We ran r2SCAN meta-GGA on Co3 In1 (Pm3̄m) and found that its mass density is 9.06 g/cm3, its energy above the convex hull of competing phases is 211 meV/atom, its cohesive energy is 3.94 eV per atom and its electronic density of states at the Fermi level N(EF) is 0.41 per eV per atom.
When Au1 Sb1 Te3 (C2/m) is calculated with a learned potential, on a structure that the potential relaxed and DFT didn't, the equilibrium volume V0 from ML force field relaxation only (no DFT relaxation) is 30.50 Å^3/atom, the energy of formation ΔEf from a machine-learned interatomic potential at the geometry optimized with that potential rather than DFT is -0.033 eV per atom and the machine-learned force field energy above the hull of competing phases (MLFF-optimised geometry, not optimised by DFT) is 47 meV/atom.
We ran r2SCAN meta-GGA on C5 Re4 Ta1 (071) (Amm2) and found that its γ_surf is 3.40 J/m^2.
When Hf1 N3 Sn1 Y1 (Cm) is calculated with r²SCAN+rVV10, the calculated band-gap energy is 0.00 eV.
When Ca6 La4 O15 Y2 (C2/m) is calculated with r2SCAN meta-GGA, the calculated band-gap energy is 3.75 eV.
When Mo1 O1 Ta1 (Pmn2₁) is calculated with r2SCAN meta-GGA (remark: the magnetic order is undecided), the max. atomic moment is 0.17 μ_B, the μ_0M_s is 0.00 T, the absolute DOS spin polarization at EF is 0.00 % and the FM stabilisation energy against the most favourable competing order is 0.0 meV per magnetic atom.
When O3 Pb1 Pt1 (Fd3̄m) is calculated with r2SCAN meta-GGA, the mass density is 10.86 g/cm3, the energy above the convex hull of competing phases is 113 meV/atom, the cohesive energy is 4.23 eV per atom and the electronic density of states at the Fermi level N(EF) is 0.50 per eV per atom.
When Cu1 Fe5 N4 (P1) is calculated with r2SCAN meta-GGA, the mass density is 6.22 g/cm3, the energy above the convex hull of competing phases is 209 meV/atom, the cohesive energy is 4.55 eV per atom and the electronic density of states at the Fermi level N(EF) is 0.41 per eV per atom.
We ran r2SCAN meta-GGA on Al1 Ba2 La1 O8 Sc2 (Pmc2₁) and found that its enthalpy of formation is -3.51 eV per atom.
When TaSi (Pnma) is calculated with r2SCAN meta-GGA, the volume is 15.4 Å^3/atom.
We ran r2SCAN meta-GGA on Ba1 Cu2 S3 Sr1 (P2₁) and found that its volume is 22.3 Å^3/atom.
We ran r²SCAN+rVV10 on Co1 Hf2 Se6 (P3̄m1) and found that its mass density is 7.14 g/cm3, its energy above the convex hull of competing phases is 46 meV/atom and its cohesive energy is 4.95 eV per atom.
Experiment gives ScSi (CrB type, Cmcm) a density of 3.36 g/cm³. We ran r2SCAN meta-GGA on scandium monosilicide (ScSi) (Cmcm) and found that its mass density is 3.19 g/cm3, its energy above the convex hull of competing phases is 107 meV/atom, its cohesive energy is 5.11 eV per atom and its electronic density of states at the Fermi level N(EF) is 0.50 per eV per atom.
When Mo2 O6 Sn1 (Pbcn) is calculated with r²SCAN+U+rVV10, the enthalpy of formation is -1.99 eV per atom.
When ZnMn₂(PO₄)₂·H₂O (100) (P2₁/c) is calculated with r²SCAN+U, the γ_surf is 0.61 J/m^2.
When In2SbTe5 (C2/m) is calculated with r²SCAN+rVV10, the enthalpy of formation is -0.24 eV per atom.
We ran r²SCAN+rVV10 on Ni2 Sb2 Te5 (P3̄m1) and found that its enthalpy of formation is -0.17 eV per atom.
When half-Heusler LiMgBi (111) is calculated with r²SCAN+rVV10 (remark: may be polar), the γ_surf is 0.58 J/m^2.
When cobalt orthosilicate (Co₂SiO₄) (I4̄2d) is calculated with r2SCAN meta-GGA, the maximum altermagnetic splitting ΔE_max is 0.08 eV, the average altermagnetic (AM) splitting of opposite-spin bands is 0.014 eV and the stabilization energy of the best altermagnetic state over the best non-altermagnetic state is 1.6 meV per magnetic atom.
When Ba1 Gd2 K2 O5 (R3m) is calculated with r2SCAN meta-GGA, the stabilisation energy of spiral magnetic order with respect to the lowest-energy collinear order is 0.5 meV per magnetic atom.
We ran r2SCAN meta-GGA on Be2 Ge1 N2 O1 (P6₃mc) and found that its mass density is 4.37 g/cm3, its energy above the convex hull of competing phases is 69 meV/atom and its cohesive energy is 5.42 eV per atom.
We ran r2SCAN meta-GGA on Lu1 Ni4 Sn2 (111) (I4/mcm) (non-spin-polarized) and found that its work function φ is 4.32 eV.
We ran HSE06+D3 on chlorine azide (N₃Cl) (Cmc2₁) and found that its calculated band-gap energy is 3.84 eV.
As measured, MnCO3 (R-3c) has a bulk modulus of 114 GPa (rhodochrosite). When calcite-type manganese carbonate is calculated with r²SCAN+U, the bulk modulus B is 110 GPa.
We ran r2SCAN meta-GGA on the (101̄1) facet of dimolybdenum carbide (Mo₂C) (P3̄1m) and found that its γ_surf is 2.78 J/m^2.
When Ti2Mn3Fe (P63/mmc) is calculated with r2SCAN meta-GGA, the bulk modulus B is 123 GPa.
We ran r2SCAN meta-GGA on Sn2 W3 (P3̄m1) and found that its volume is 23.0 Å^3/atom.
When FeMoO4 (β (MnMoO4 type, monoclinic), C2/m) is measured, the density is 4.368 g/cm³ (X-ray density). When iron(II) molybdate (FeMoO₄) (Cc) is calculated with r²SCAN+U, the mass density is 5.15 g/cm3.
When In1 Nb1 O3 (P1̄) is calculated with r2SCAN meta-GGA, the enthalpy of formation is -2.33 eV per atom.
When Al3 O12 Sr2 Ta1 Y2 (Pc) is calculated with r2SCAN meta-GGA, the enthalpy of formation is -3.42 eV per atom.
We ran r²SCAN+U on Bi17W3O33 (P1) and found that its enthalpy of formation is -1.53 eV per atom.
When Co12 Fe2 P7 (P6̄) is calculated with r2SCAN meta-GGA, the enthalpy of formation is -0.39 eV per atom.